Simulation summary

At the ωB97X-D3(BJ) level, the reactant complex of the gas-phase abstraction Ir(cod)Cp + H → Ir(cyclo[CH2CH2CHCHCH2CHCHCH])Cp + H2 (doublet; cod: 1,5-cyclooctadiene) shows a ΔS with respect to the free reactants at 298 K and 1 bar of -76.0 J/(mol K), a length of the additional Ir-H bond between the two reactants of 1.59 Å, a MBO of the extra Ir–H bond between the two reactants of 0.91, a Hirshfeld group charge Q of the atoms originating from the first reactant of 0.06 e and an α minus β electron population on the first reactant's atoms of 0.98.
At the ωB97X-D3(BJ) level, the product complex of the gas-phase ligand exchange Rh(Me-amd)(CO)2 + Zn(C2H5)2 → Rh(C2H5)(CO)2 + Zn(Me-amd)(C2H5) (singlet; Me-amd: N,N'-dimethylacetamidinate) shows a ΔS with respect to the free reactants at 298 K and 1 bar of -203.5 J/(mol K), a length of the additional Rh-Zn bond between the two reactants of 2.50 Å, a MBO of the extra Rh–Zn bond between the two reactants of 0.32 and a Hirshfeld group charge Q of the atoms originating from the first reactant of 0.03 e.